Computed values

crystal	space group	system	theory	remark	substitution energy [eV]
trigonal Mo2SSe3	P3m1	W_Mo center (next to 6 Se), 1 in 8	SevenNet-l3i5+D3(BJ) (machine-learned potential)	-	0.36
C49 TiSi2	Cmcm	W substituting for Ti, 1 in 10	PBE	doubtful: it includes the strain energy of another functional's geometry	1.97